Simulation summary

At the HSE06 level, RbBrF2 (space group P63/mmc) (+2% biaxial strain in the (0001) plane) shows a computed VBM–CBM gap of 4.70 eV.
According to TASK, ordered Rb1.5K0.5Se (space group P-4m2) (remark: doubtful) has a hole eff. mass (directional harmonic avg.) of 3.338 m_e.
At the PBEsol level, AlZr2Au3 (space group P4/mmm) (on the lattice of MgZr2Au3) shows an intrinsic resistivity at 300 K of 21.2 uOhm cm.
At the PBEsol level, ordered Sr1.5Ca0.5Cu (space group P4/mmm) shows a V/N of 31.6 A^3/atom.
According to SCAN, Ga5AlN4As2 (space group P3m1) (on the lattice of Ga5AlN4P2) has a D(E) averaged from about 0.4 eV below to about 0.4 eV above EF of 0.089 states/eV per atom.
According to rev-vdW-DF2, BN (space group Fmm2) (+2% biaxial strain in the (010) plane) has a direction-averaged in-plane stress σip (positive for tension) of 19.55 GPa.
According to r2SCAN, Pb2Sn2S3Se (space group R-3m) (-3% uniaxial strain along [0001]) (remark: without LO-TO splitting) has a highest phonon wavenumber at q = 0 (without LO–TO splitting) of 233 cm⁻¹.
According to MACE-MPA-0 (machine-learned potential), Ti6PtSn2 (space group P-62m) has a bulk modulus of 123 GPa.
According to LDA, ZrPdSi (space group P-6m2) has a formation enthalpy of -0.95 eV/atom.
At the vdW-DF-cx level, Au4Sn (space group I4/m) shows a D(E) averaged from about 0.4 eV below to about 0.4 eV above EF of 0.319 states/eV per atom.
According to MACE-MPA-0 (machine-learned potential), PtCoSi (space group F-43m) has a polycrystalline longitudinal elastic wave velocity vl of 4.891 km s⁻¹, a transverse sound velocity vt of the polycrystalline aggregate of 2.405 km s⁻¹ and an elastic Debye temperature θD of 334.0 K.
According to PBEsol, Cd3Zn2S4Te (space group Imm2) has a Voigt–Reuss–Hill shear modulus of 21.20 GPa, a VRH Young's modulus of 56.85 GPa, a highest Γ-point phonon frequency of the simulation cell of 313.8 cm⁻¹, a νH of 0.341, a polycrystalline longitudinal elastic wave velocity vl of 4.167 km s⁻¹ and a transverse sound velocity vt of the polycrystalline aggregate of 2.048 km s⁻¹.
At the PBEsol+D3(BJ) level, MgCdZn3S5 (space group R3m) (+2% uniaxial strain along [1-100]) shows a computed VBM–CBM gap of 1.57 eV.
According to PBEsol, TiPdNiAu (space group I-4m2) has a bulk resistivity × MFP, directional mean of 14.73 10⁻¹⁶ Ω m², an in-plane ρλ product of 16.29 10⁻¹⁶ Ω m², a ρλ product along [001] of 12.36 10⁻¹⁶ Ω m², a νH of 0.329, a polycrystalline longitudinal elastic wave velocity vl of 5.015 km s⁻¹ and a transverse sound velocity vt of the polycrystalline aggregate of 2.533 km s⁻¹.
At the HSE06 level, SrCaMgPSb (space group Cmc21) shows a formation enthalpy of -1.12 eV/atom.
At the PBEsol level, PtTe (space group Cmcm) shows a computed VBM–CBM gap of 0.00 eV. Measurements on PtTe (orthorhombic) find a band gap of 0 eV (a metal, no gap).
At the r2SCAN level, TaNb2Au3 (space group P4/mmm) (on the lattice of TaNb2Rh3) shows a ρλ product along [001] of 16.10 10⁻¹⁶ Ω m².
According to TM, RbZn2AlS4 (space group I-42m) (remark: doubtful) has a hole eff. mass (directional harmonic avg.) of 1.823 m_e.
At the r2SCAN0 level, LiBSe2 (space group I-42d) (at 3 GPa) shows a computed smallest direct gap of 3.528 eV.
According to r2SCAN, NbV5 (space group P-3m1) has a D(E) averaged from about 0.2 eV below to about 0.2 eV above EF of 1.527 states/eV per atom, a Drude plasma energy ħω_p averaged over directions of 5.717 eV, a c-axis Drude plasma frequency of 6.024 eV, a bulk resistivity × MFP, directional mean of 5.675 10⁻¹⁶ Ω m², an in-plane ρλ product of 5.767 10⁻¹⁶ Ω m² and a ρλ product along [001] of 5.501 10⁻¹⁶ Ω m².
According to SevenNet-l3i5 (machine-learned potential), SrRhGa3 (space group I4mm) (remark: without LO-TO splitting) has a highest phonon wavenumber at q = 0 (without LO–TO splitting) of 191 cm⁻¹.
According to PET-OMAD-S (machine-learned potential), InAlO3 (space group R3m) (+0.5% uniaxial strain along [11-20]) has a mean κ_lat (T = 300 K) of 24.77 W m-1 K-1, a basal-plane (⊥ c) lattice thermal conductivity at T = 300 K of 26.73 W m-1 K-1, a phonon thermal conductivity along the c-axis at 300 K of 20.86 W m-1 K-1 and a mean phonon thermal conductivity κph at 300 K, excluding phonon-isotope scattering of 24.82 W m-1 K-1.
According to HISS, ScMnNiPt (space group F-43m) (on the lattice of ScMnRhPt) has a net magnetization of 1.50 μB per atom.
At the HSE06 level, Ba2SrMn2O8 (space group R-3m) (remark: doubtful: the cell and its end members may not have kept one structure) shows a Ba3Mn2O8–Sr3Mn2O8 mixing energy (R-3m endmembers as reference) of 10.73 meV atom⁻¹.